| Formula | Space group | Case | Method | Remark | Result |
|---|---|---|---|---|---|
| Pd₅Si₂ (111) | C2/c | - | r2SCAN meta-GGA | on (111), with the saddle 0.01 eV below the gas | dissociative adsorption barrier of gas-phase H₂ (r2SCAN) 0 eV |
| WBe₁₂ (101) | I4/mmm | - | the study of a molecule's splitting in DFT (r2SCAN, on a path from the gas that only a learned potential relaxed) | on the first side of (101) | dissociative adsorption barrier of gas-phase H₂ (r2SCAN) 0 eV |
| Sc₅As₂S (011) | Pnma | - | r2SCAN meta-GGA | on (011), with the saddle 0.28 eV below the gas | dissociative adsorption barrier of gas-phase H₂ (r2SCAN) 0 eV |
| perovskite CdVO₃ (010) | Pnma | - | r2SCAN meta-GGA | on the CdO side of (010), with the saddle 0.06 eV below the gas | dissociative adsorption barrier of gas-phase H₂ (r2SCAN) 0 eV |
| Ni₃Cu₄Zn (31-1) | C2/m | - | r2SCAN meta-GGA | on (31−1), with the saddle 0.46 eV below the gas | dissociative adsorption barrier of gas-phase H₂ (r2SCAN) 0 eV |
| alpha-lithium metagallate (10-14) | - | - | r2SCAN meta-GGA | on (10−14), next to Ga and O | dissociative adsorption barrier of gas-phase H₂ (r2SCAN) 0.885 eV; ETS for H₂ dissociation in r2SCAN 0.88 eV; r²SCAN co-adsorption energy of adjacent H₂ fragments 0.13 eV |
| CuGa₃As₂Te₂ (001) | P-4m2 | - | r2SCAN meta-GGA | on (001), next to Cu and Te | dissociative adsorption barrier of gas-phase H₂ (r2SCAN) 1.679 eV; r²SCAN co-adsorption energy of adjacent H₂ fragments 1.62 eV; ETS for H₂ dissociation in r2SCAN 1.68 eV |
| TiMo₈ (110) | I4/mmm | - | r2SCAN meta-GGA | on the Mo side of (110), with the saddle 0.39 eV below the gas | dissociative adsorption barrier of gas-phase H₂ (r2SCAN) 0 eV |
| TiGeSi (010) | Cmcm | - | r2SCAN meta-GGA | on (010), next to Ge and Ti | dissociative adsorption barrier of gas-phase H₂ (r2SCAN) 0.849 eV; r²SCAN co-adsorption energy of adjacent H₂ fragments 0.70 eV; ETS for H₂ dissociation in r2SCAN 0.85 eV |
| In3GaSb4 | I-42m | (102) surface | r2SCAN meta-GGA | on (102), next to In and Sb | dissociative adsorption barrier of gas-phase H₂ (r2SCAN) 1.172 eV; r²SCAN co-adsorption energy of adjacent H₂ fragments 0.38 eV; ETS for H₂ dissociation in r2SCAN 1.17 eV |
| Ni₄PdPt₃ (112) | P4/mmm | - | r2SCAN meta-GGA | on (112), with the saddle 0.18 eV below the gas | dissociative adsorption barrier of gas-phase H₂ (r2SCAN) 0 eV |
| Zn₂TeS (102) | I-42d | - | r2SCAN meta-GGA | on (102), next to S and Zn | dissociative adsorption barrier of gas-phase H₂ (r2SCAN) 1.204 eV; H₂ dissociation barrier relative to the adsorbed molecule at the r2SCAN level 1.26 eV; ETS for H₂ dissociation in r2SCAN 1.20 eV; r²SCAN co-adsorption energy of adjacent H₂ fragments 1.06 eV |
| Sc₉Ga₃O₂ (10-11) | P-3m1 | - | r2SCAN meta-GGA | on the Sc3O side of (10−11), with the saddle 0.13 eV below the gas | dissociative adsorption barrier of gas-phase H₂ (r2SCAN) 0 eV |
| Na₂Au₄Zn₃ (001) | Cmcm | - | r2SCAN meta-GGA | on (001), next to Au | dissociative adsorption barrier of gas-phase H₂ (r2SCAN) 0.49 eV; ETS for H₂ dissociation in r2SCAN 0.49 eV; r²SCAN co-adsorption energy of adjacent H₂ fragments -0.06 eV |
| In₅P₃Te₃ (010) | Pc | - | r2SCAN meta-GGA | on (010), next to In and Te | dissociative adsorption barrier of gas-phase H₂ (r2SCAN) 0.946 eV; H₂ dissociation barrier relative to the adsorbed molecule at the r2SCAN level 1.01 eV; ETS for H₂ dissociation in r2SCAN 0.95 eV; r²SCAN co-adsorption energy of adjacent H₂ fragments 0.24 eV |
| Sc₆Ga₂N (100) | Fm-3m | - | the study of a molecule's splitting in DFT (r2SCAN, on a path from the gas that only a learned potential relaxed) | on the Sc4N side of (100) | dissociative adsorption barrier of gas-phase H₂ (r2SCAN) 0 eV |
| LuCoC2 | Amm2 | (100) surface | the study of a molecule's splitting in DFT (r2SCAN, on a path from the gas that only a learned potential relaxed) | on (100) | dissociative adsorption barrier of gas-phase H₂ (r2SCAN) 0 eV |
| Cd₃Se₂S (010) | Cc | - | r2SCAN meta-GGA | on (010), nearest to Cd and S | dissociative adsorption barrier of gas-phase H₂ (r2SCAN) 1.1 eV; H₂ dissociation barrier relative to the adsorbed molecule at the r2SCAN level 1.16 eV; ETS for H₂ dissociation in r2SCAN 1.10 eV; r²SCAN co-adsorption energy of adjacent H₂ fragments 0.74 eV |
| Ho₃Cu₇Si₄ (112) | C2/m | - | r2SCAN meta-GGA | on (112), next to Cu and Ho | dissociative adsorption barrier of gas-phase H₂ (r2SCAN) 0.01 eV; H₂ dissociation barrier relative to the adsorbed molecule at the r2SCAN level 0.21 eV; ETS for H₂ dissociation in r2SCAN 0.01 eV; r²SCAN co-adsorption energy of adjacent H₂ fragments -0.97 eV |
| Zn₃TeS₂ (100) | Imm2 | - | r2SCAN meta-GGA | on (100), next to S and Zn | dissociative adsorption barrier of gas-phase H₂ (r2SCAN) 1.085 eV; H₂ dissociation barrier relative to the adsorbed molecule at the r2SCAN level 1.14 eV; ETS for H₂ dissociation in r2SCAN 1.09 eV; r²SCAN co-adsorption energy of adjacent H₂ fragments 0.85 eV |
| Sr₅Cu₂O₈ (211) | I4/mmm | - | r2SCAN meta-GGA | on (211), next to O and Sr | dissociative adsorption barrier of gas-phase H₂ (r2SCAN) 0.137 eV; H₂ dissociation barrier relative to the adsorbed molecule at the r2SCAN level 0.27 eV; ETS for H₂ dissociation in r2SCAN 0.14 eV; r²SCAN co-adsorption energy of adjacent H₂ fragments -0.07 eV |
| CuIn₃As₂Se₂ (001) | P-4m2 | - | r2SCAN meta-GGA | on (001), next to Cu and Se | dissociative adsorption barrier of gas-phase H₂ (r2SCAN) 1.777 eV; r²SCAN co-adsorption energy of adjacent H₂ fragments 1.75 eV; ETS for H₂ dissociation in r2SCAN 1.78 eV |
| Sc3InS | Pnma | (101) surface | the study of a molecule's splitting in DFT (r2SCAN, on a path from the gas that only a learned potential relaxed) | on (101) | dissociative adsorption barrier of gas-phase H₂ (r2SCAN) 0 eV |
| In₂SnTe (110) | I-42d | - | r2SCAN meta-GGA | on (110), next to In and Sn | dissociative adsorption barrier of gas-phase H₂ (r2SCAN) 1.239 eV; r²SCAN co-adsorption energy of adjacent H₂ fragments 0.27 eV; ETS for H₂ dissociation in r2SCAN 1.24 eV |